formula	space group	system	theory	result
AlFe₃Ni₄	C2/m	Al-site Cu, 1 out of 4	PBEsol	density of states within about 0.4 eV of the Fermi level 0.827 states/eV per atom; spin polarisation near the Fermi level -44.38 %; net spin moment of the cell 37.11 μB; largest spin moment on one atom 2.524 μB
NiAl4	I4/mmm	(110) surface, 3.9 Å film	PBEsol	surface energy 1.47 J/m2